{"compound": "GaSe", "system": "sheet", "method": "rev-vdW-DF2", "electron affinity χ [eV]": 4.12}
{"compound": "MoS₂ (molybdenum(IV) sulfide)", "system": "2D form", "method": "HSE06", "electron affinity χ [eV]": 3.96}